Computed values

We ran r2SCAN on the (211) surface of MoNi6Si [Fm-3m] and found that its E_surf is 2.26 J m-2.
When a (0001)-oriented BiSb2Te3 surface [P-3m1] is calculated with r²SCAN+rVV10, the E_surf is 0.16 J m-2.
We ran r2SCAN on a (0001)-oriented Na2BaTe2 surface [P-3m1] and found that its E_surf is 0.22 J m-2.
We ran r²SCAN+rVV10 on the (01-12) surface of NaSbTe2 [P-3m1] and found that its E_surf is 0.37 J m-2.
When a (110)-oriented Bi3B4Br5 surface [P1] is calculated with r²SCAN+rVV10, the E_surf is 0.18 J m-2.
When a (110)-oriented SrCaYBiO6 surface [P-1] is calculated with r2SCAN, the E_surf is 1.18 J m-2.
We ran r2SCAN on a (100)-oriented Ca3HfSnO7 surface [Cc] and found that its E_surf is 0.97 J m-2.
When a (001)-oriented LaPaTi2N4 surface [Pmmn] is calculated with r2SCAN, the E_surf is 0.96 J m-2.